formula & symmetry & functional & remark & energy of mixing from B2Al2PAs3 and B2In2PAs3 in the Cm structure [meV/atom] \\
\hline
B2AlInPAs3 & Cm & DFT-LDA & doubtful: it includes the strain energy of another functional's geometry & 1.740 \\